- silver cadmium gallium telluride Ag3Cd3Ga11Te20 (#146), light: sun, lifetime: 1, gap: HSE06, bands: semilocal: HSE06, with r2SCAN's spin-orbit correction calculated absorber band gap in the cell 1.50 eV
- scandium nitride Sc2N (#166): r2SCAN volume 16 Å^3/atom